Calculated properties

CoSn-type NiIn, (0001) top surface, current in that plane and perpendicular to [11-20], single crystal with fully diffuse surfaces by r²SCAN + a Boltzmann size-effect model (remark: not checked against measurements; its bulk resistivity comes from a calculation that missed its lab check) -> thin-film resistivity at 295 K and 5 nm thickness 71.3 uOhm cm, thin-film resistivity at 295 K and 10 nm thickness 52.0 uOhm cm, thin-film resistivity at 295 K and 20 nm thickness 39.4 uOhm cm
zinc-blende GaAs [F-43m], Se on As's site by DD-RSH-CAM + a hydrogenic model with r²SCAN's band mass (remark: spin-orbit coupling matters here, and is left out; this method missed its lab check) -> (+1/0) donor level above the valence band 1.57 eV, (+1/0) donor level below the conduction band 0.00 eV [expt.: GaAs (F-43m): defect level below the conduction band 0.005 eV (for Se, shallow donor, activation energy); GaAs (zincblende, F-43m): defect level below the conduction band 0.00589 eV (for Se, donor)]
β-Si3N4 [P63/m], arsenic on the silicon site by DD-RSH-CAM (remark: this method missed its lab check) -> (+1/-1) transition level above the valence band 3.91 eV, (+1/-1) transition level below the conduction band 2.97 eV, (-1/-3) transition level above the valence band 5.64 eV, (-1/-3) transition level below the conduction band 1.24 eV
beta-Ga2O3 [C2/m], hydrogen in an interstitial position neighboring hydrogen in an interstitial position, charge 0, Cs symmetry, local vibrational mode: the highest of 4, mainly a stretch of H-H by r2SCAN (remark: the structure may be metastable in r2SCAN) -> anharmonic fundamental wavenumber without mode coupling 4169 cm^-1, anharmonic first-overtone frequency 8113 cm^-1, anharmonically corrected fundamental band position after exchange of both H for D 2996 cm^-1, hydrogen-to-deuterium ratio of anharmonic vibrational wavenumbers 1.391, anharmonic frequency shift relative to the harmonic value -5.1 %
Ti + Te system (two neutral atoms in free space), lowest electronic state found, head-on collision, by centre-of-mass energy by scalar-relativistic PBE0 (remark: not checked against measurements) -> minimum interatomic separation R_min in a collision at 1 eV 1.896 angstrom, minimum interatomic separation R_min in a collision at 3 eV 1.824 angstrom, minimum interatomic separation R_min in a collision at 10 eV 1.661 angstrom, minimum interatomic separation R_min in a collision at 30 eV 1.431 angstrom, minimum interatomic separation R_min in a collision at 100 eV 1.137 angstrom, minimum interatomic separation R_min in a collision at 300 eV 0.862 angstrom
the aqueous cleavage of the Si-O bond of Si(OH)3-OSiH3 (a cluster model of SiO2) by H2O2 (keeping its O-O bond), 3 further explicit waters, etchant at 1 mol/L, associative path by ωB97M-V/SMD//B3LYP-D4 (remark: this method missed its lab check; the change with temperature is unreliable) -> maximum Gibbs energy rise from the reactants or any minimum to a later transition state at 80 °C 100.2 kJ/mol, log₁₀(k_TST/s⁻¹) per bond (80 °C, [etchant] = 1 M) -2.0
Pt on V(110) in pseudomorphic registry by rev-vdW-DF2 (remark: the same calculation in r2SCAN+rVV10 missed its lab check on wetting) -> layer 1 addition energy per atom, relative to the equilibrium bulk metal (negative: wets) -1.00 eV, formation energy per atom of monolayer 2 relative to the unstrained bulk metal 0.27 eV, formation energy per atom of monolayer 3 relative to the unstrained bulk metal 0.35 eV, Δγ for the first monolayer, bulk-metal reference -2.56 J/m², energy per atom for the first ML to go subsurface, under the outermost substrate layer 0.70 eV
Hf0.5Zr0.5O2 (polar orthorhombic Pca2₁) doped with Al on 6.25% of the cation sublattice and charge-balanced by vacancies on 1.56% of O sites, stress-free, one quasi-random Hf15Zr15Al2O63 cell by LDA (remark: not checked against measurements) -> lattice constant a 5.179 angstrom, unit-cell parameter b 4.977 angstrom, c-axis lattice constant 5.004 angstrom
In4AsP3 [P-43m], Se on P's site, an ordered alloy by DD-RSH-CAM (remark: this method missed its lab check) -> upper limit of the stable charge-state range 1 e, lowest charge state that is stable 0.00 e
silanol-terminated SiO2 (α-cristobalite, (101) face) with 4.9 single ≡Si–OH sites per nm², C atom (in a molecule with no bond to the surface; bonded to 2 H and 2 C; one of 2 alike) of intact adsorbed (benzene)(1,3-cyclohexadiene)ruthenium, coverage 0.61 per nm² by PBEsol ΔSCF on r²SCAN+rVV10 geometries (remark: not checked against measurements) -> core-level C 1s binding-energy shift (relative to C bonded to 2 H and 2 C in gaseous Ru(C6H6)(chd)) 0.22 eV
wurtzite GaN with Sc on 33.3% of the cation sites, (0001) film at +3% biaxial strain, one quasi-random Ga32Sc16N48 cell, single domain by LDA (remark: not checked against measurements) -> C11 265 GPa, C12 127 GPa, C13 118 GPa, C33 168 GPa, C44 91 GPa
thermal ALD of Ru on Ru(0001) from [RuCl2(CO)3]2, then chd, doses: 10 Pa for 2 s then 100 Pa for 10 s, with 5 s purges, chd: 1,3-cyclohexadiene by a mean-field microkinetic model on RPBE//rev-vdW-DF2 (worse than guessing on published processes) (remark: this model missed its lab check; the model has no sink for the precursor's carbon, so any that stays limits growth; unlimited, CVD-like growth from an endless supply of gas) -> net GPC (Ru, 400 °C) 3.2 atoms/nm²